Simulation summary

zinc blende gallium nitride [F-43m] by GW (G0W0@PBE) => calculated direct band gap 2.590 eV [expt.: band gap = 3.23 eV (β, 300 K, direct)]
HfAl2MgO6 [P4/mmm] by r2SCAN meta-GGA => calculated direct band gap 3.684 eV
AlGaInAs3 [Imm2], -1.5% biaxial strain parallel to (100) by optB88-vdW => calculated direct band gap 0.359 eV
alumotantite (aluminum tantalate), +1.6% biaxial strain parallel to (010) by DFT (PBEsol) => calculated direct band gap 3.456 eV